{"formula": "orthorhombic Lu₂Pt", "sg": "Pnma", "xc": "r2SCAN meta-GGA", "avg. Bader charge (Lu) [e]": 1.44, "avg. Bader charge (Pt) [e]": -2.88}
{"formula": "monoclinic RbAg₂IBr₂", "sg": "P2₁/m", "xc": "r²SCAN+rVV10", "avg. Bader charge (Rb) [e]": 0.86, "avg. Bader charge (Ag) [e]": 0.36, "avg. Bader charge (I) [e]": -0.35, "avg. Bader charge (Br) [e]": -0.62}
{"formula": "Ni4Si", "sg": "I4/m", "xc": "r2SCAN meta-GGA", "avg. Bader charge (Ni) [e]": -0.10, "avg. Bader charge (Si) [e]": 0.40}
{"formula": "LaYC", "sg": "Pmmn", "xc": "r²SCAN+rVV10", "avg. Bader charge (La) [e]": 0.74, "avg. Bader charge (Y) [e]": 1.48, "avg. Bader charge (C) [e]": -2.22}
{"formula": "hexagonal BaAcAg₄", "sg": "P6/mmm", "xc": "r2SCAN meta-GGA", "avg. Bader charge (Ba) [e]": 1.27, "avg. Bader charge (Ac) [e]": 1.66, "avg. Bader charge (Ag) [e]": -0.73}
{"formula": "tetragonal AuInGa", "sg": "P4/nmm", "xc": "r2SCAN meta-GGA", "avg. Bader charge (Au) [e]": -1.10, "avg. Bader charge (In) [e]": 0.54, "avg. Bader charge (Ga) [e]": 0.56}
{"formula": "tetragonal ScTi₂ZnC", "sg": "P4/mmm", "xc": "r2SCAN meta-GGA", "avg. Bader charge (Sc) [e]": 1.54, "avg. Bader charge (Ti) [e]": 1.28, "avg. Bader charge (Zn) [e]": -1.74, "avg. Bader charge (C) [e]": -2.37}
{"formula": "monoclinic SrPt₂AlSn", "sg": "P2₁/m", "xc": "r2SCAN meta-GGA", "avg. Bader charge (Sr) [e]": 1.43, "avg. Bader charge (Pt) [e]": -1.85, "avg. Bader charge (Al) [e]": 1.74, "avg. Bader charge (Sn) [e]": 0.52}